{"formula": "initially bare Ge(100), with buckled dimers (p(2×2)), then modified (added F: 15.6 per nm²)", "case": "recoil ejection of GeF3 from the surface, kick along the outward normal to the group GeF3 as a whole, which has 1 Ge-Ge bond to the surface and whose Ge lies 1.12 Å below the highest atom, 1.28 nm² cell at 0 K, one trajectory after a recoil of 3.807 eV", "xc": "r2SCAN molecular dynamics", "peak restoring force on the GeF₃ group [eV/Å]": 2.14, "vertical displacement of GeF₃ at maximum force [Å]": 0.620, "polar ejection angle θ of GeF₃ at the moment of escape [°]": 12, "E∥ of GeF₃ as it clears the surface [eV]": 0.02, "rotation-vibration kinetic energy of the GeF₃ fragment as it breaks free of the surface [eV]": 0.07, "slab KE as the GeF₃ fragment clears the surface [eV]": 0.19}